compound & symmetry & functional & electron drift mobility in the photodiode [cm²/(V s)] & photodiode hole mobility μ$_{h}$ [cm²/(V s)] \\
\hline
CuMg$_{2}$GaSe$_{4}$ & #121 & AMSET (on r2SCAN's bands) & 388.4 & 13.0 \\